Computed values

- a free-standing (-111) film of 6 cation layers cut from monoclinic (P21/c) Hf0.5Zr0.5O2, Hf and Zr in alternate planes, bare, doped with 1 Sr for Hf and 1 O vacancy per 44 Å² cell, dopants in the second cation layer: r²SCAN on r²SCAN+rVV10 geometries (remark: not checked against measurements; includes a move of the O vacancy to the surface) doping reaction energy (reactant: rock-salt SrO, by-product: monoclinic HfO$_2$) 0.901 eV per Sr, E$_{vac}$ offset change vs. undoped film (dopant-side face − far face) -0.62 eV